Calculated properties

Task: estimate the hybrid DFT (HSE06) result for K on Ga's site in wurtzite GaN (P63mc) (net spin 1 μB at charge +1 and 2 μB at charge 0) (remark: the spin is unsure; may be a broken-symmetry spin state; such energies were too low in their lab check).
Answer: photon energy of vertical emission on electron capture at charge +1, if radiative 1.91 eV, vertical photoionisation energy for electron release from charge state 0 3.08 eV, vertical emission energy for radiative hole capture at charge state 0 0.14 eV and vertical photoionization energy for hole emission from charge state +1 1.31 eV

Q: What does hybrid DFT (HSE06) give for the v_Si–Ge_Si pair in c-Si (total magnetic moment 1 μB for q = +1 and 0 μB for q = 0) (remark: the spin is unsure; a lower electronic state was found; such energies were too low in their lab check)?
A: The photon energy of vertical emission on electron capture at charge +1, if radiative is 0.47 eV and the vertical photoionization energy for hole emission from charge state +1 is 0.67 eV.

Q: What does DD-r²SCAN give for Au_i in α-quartz SiO2 (P3221) (total magnetic moment 0 μB for q = +1 and 1 μB for q = 0) (remark: one charge is never the lowest (negative U); such values missed their lab check)?
A: The photon energy of vertical emission on electron capture at charge +1, if radiative is 1.52 eV, the vertical photoionisation energy for electron release from charge state 0 is 5.40 eV, the vertical emission energy for radiative hole capture at charge state 0 is 5.18 eV and the vertical photoionization energy for hole emission from charge state +1 is 9.06 eV.

Q: What does DD-r²SCAN give for Sr on Hf's site in monoclinic HfO2 (P21/c) (net spin 1 μB at charge +1 and 0 μB at charge 0, in a metastable form at charge 0) (remark: such values missed their lab check)?
A: The photon energy of vertical emission on electron capture at charge +1, if radiative is 3.96 eV.

Task: estimate the hybrid DFT (HSE06) result for N on Si's site in β-Si3N4 (P63/m) (net spin 0 μB at charge -1 and 1 μB at charge -2) (remark: such energies were too low in their lab check).
Answer: photon energy of vertical emission on electron capture at charge -1, if radiative 1.71 eV, vertical photoionisation energy for electron release from charge state -2 3.88 eV, vertical emission energy for radiative hole capture at charge state -2 1.89 eV and vertical photoionization energy for hole emission from charge state -1 4.06 eV

Task: estimate the DD-r²SCAN result for Ti_Ga in zinc-blende GaAs (total magnetic moment 0 μB for q = +1 and 1 μB for q = 0) (remark: such values missed their lab check).
Answer: photon energy of vertical emission on electron capture at charge +1, if radiative 0.81 eV, vertical photoionisation energy for electron release from charge state 0 1.05 eV, vertical emission energy for radiative hole capture at charge state 0 0.29 eV and vertical photoionization energy for hole emission from charge state +1 0.53 eV

Task: estimate the HISS result for Fe_Al in sapphire (Al2O3) (N↑ − N↓ equivalent to 2 μB at q = +1 and 3 μB at q = 0, higher-lying local minimum at q = 0) (remark: a lower electronic state was found; such values missed their lab check).
Answer: photon energy of vertical emission on electron capture at charge +1, if radiative 5.69 eV, vertical photoionisation energy for electron release from charge state 0 8.55 eV, vertical emission energy for radiative hole capture at charge state 0 0.89 eV and vertical photoionization energy for hole emission from charge state +1 3.75 eV

Task: estimate the HISS result for Co_Si in 4H-SiC (P63mc) (at the h site of Si, total magnetic moment 1 μ_B for q = 0 and 2 μ_B for q = -1, metastable configuration for q = -1) (remark: such values missed their lab check).
Answer: photon energy of vertical emission on electron capture at charge 0, if radiative 1.95 eV, vertical photoionisation energy for electron release from charge state -1 2.64 eV, vertical emission energy for radiative hole capture at charge state -1 1.04 eV and vertical photoionization energy for hole emission from charge state 0 1.73 eV

Task: estimate the DFT (r2SCAN) result for W_Ga in 3C-GaP (total magnetic moment 1 μB for q = 0 and 0 μB for q = -1) (remark: such energies were too low in their lab check).
Answer: photon energy of vertical emission on electron capture at charge 0, if radiative 0.56 eV, vertical photoionisation energy for electron release from charge state -1 0.72 eV, vertical emission energy for radiative hole capture at charge state -1 1.13 eV and vertical photoionization energy for hole emission from charge state 0 1.28 eV

Task: estimate the hybrid DFT (HSE06) result for N_Al in w-AlN (total magnetic moment 1 μB for q = +1 and 0 μB for q = 0) (remark: such energies were too low in their lab check).
Answer: photon energy of vertical emission on electron capture at charge +1, if radiative 2.43 eV, vertical photoionisation energy for electron release from charge state 0 4.87 eV, vertical emission energy for radiative hole capture at charge state 0 0.73 eV and vertical photoionization energy for hole emission from charge state +1 3.16 eV

Q: What does DD-r²SCAN give for Ag_Ge in diamond-cubic Ge (Fd-3m) (total magnetic moment 1 μB for q = -2 and 0 μB for q = -3) (remark: one charge would lose its carrier to a band; such values missed their lab check)?
A: The vertical emission energy for radiative hole capture at charge state -3 is 0.67 eV.

Task: estimate the HISS result for interstitial H in zinc-blende SiGe (F-43m) (an ordered alloy, net spin 1 μB at charge 0 and 0 μB at charge -1) (remark: one charge is never the lowest (negative U); such values missed their lab check).
Answer: photon energy of vertical emission on electron capture at charge 0, if radiative 0.69 eV, vertical photoionisation energy for electron release from charge state -1 1.14 eV, vertical emission energy for radiative hole capture at charge state -1 0.21 eV and vertical photoionization energy for hole emission from charge state 0 0.66 eV

Q: What does DFT (r2SCAN) give for Re on Zr's site in monoclinic ZrO2 (P21/c) (net spin 3 μB at charge 0 and 2 μB at charge -1) (remark: the host also self-traps holes; such energies were too low in their lab check)?
A: The vertical emission energy for radiative hole capture at charge state -1 is 3.20 eV.

Task: estimate the DD-r²SCAN result for Li on Zn's site next to interstitial H in InGaZnO4 (P2/m) (with its cations ordered, net spin 1 μB at charge +1 and 0 μB at charge 0) (remark: such values missed their lab check).
Answer: photon energy of vertical emission on electron capture at charge +1, if radiative 1.97 eV and vertical photoionization energy for hole emission from charge state +1 2.11 eV

Q: What does DD-r²SCAN give for Pt on Hf's site in HfZrO4 (Pc) (net spin 1 μB at charge -1 and 0 μB at charge -2, in a metastable form at charge -2) (remark: such values missed their lab check)?
A: The photon energy of vertical emission on electron capture at charge -1, if radiative is 1.33 eV and the vertical photoionisation energy for electron release from charge state -2 is 4.28 eV.

Q: What does DD-r²SCAN give for v_Mo in 2H-MoS2 (P63/mmc) (total magnetic moment 0 μB for q = 0 and 1 μB for q = -1) (remark: the spin is unsure; may be a broken-symmetry spin state; such values missed their lab check)?
A: The photon energy of vertical emission on electron capture at charge 0, if radiative is 1.17 eV, the vertical photoionisation energy for electron release from charge state -1 is 1.21 eV, the vertical emission energy for radiative hole capture at charge state -1 is 0.16 eV and the vertical photoionization energy for hole emission from charge state 0 is 0.20 eV.

Task: estimate the HISS result for P_O in cubic In2O3 (total magnetic moment 1 μB for q = +2 and 0 μB for q = +1) (remark: it has rearranged away from the named sites; one charge is never the lowest (negative U); the host also self-traps holes; such values missed their lab check).
Answer: vertical emission energy for radiative hole capture at charge state +1 1.11 eV and vertical photoionization energy for hole emission from charge state +2 3.01 eV

Task: estimate the DFT (r2SCAN) result for v_B in zinc-blende BAs (total magnetic moment 2 μB for q = -1 and 1 μB for q = -2) (remark: the spin is unsure; such energies were too low in their lab check).
Answer: photon energy of vertical emission on electron capture at charge -1, if radiative 0.41 eV, vertical photoionisation energy for electron release from charge state -2 0.57 eV, vertical emission energy for radiative hole capture at charge state -2 0.81 eV and vertical photoionization energy for hole emission from charge state -1 0.97 eV

Task: estimate the hybrid DFT (HSE06) result for Al_C in C (Fd-3m) (total magnetic moment 1 μB for q = 0 and 0 μB for q = -1) (remark: such energies were too low in their lab check).
Answer: photon energy of vertical emission on electron capture at charge 0, if radiative 4.15 eV, vertical photoionisation energy for electron release from charge state -1 4.59 eV, vertical emission energy for radiative hole capture at charge state -1 0.70 eV and vertical photoionization energy for hole emission from charge state 0 1.15 eV

Q: What does DFT (r2SCAN) give for Fe_In in zinc-blende InP (F-43m) (total magnetic moment 5 μB for q = 0 and 4 μB for q = -1) (remark: this level is far from its measurements; such energies were too low in their lab check)?
A: The photon energy of vertical emission on electron capture at charge 0, if radiative is 0.23 eV, the vertical photoionisation energy for electron release from charge state -1 is 0.41 eV, the vertical emission energy for radiative hole capture at charge state -1 is 0.62 eV and the vertical photoionization energy for hole emission from charge state 0 is 0.80 eV.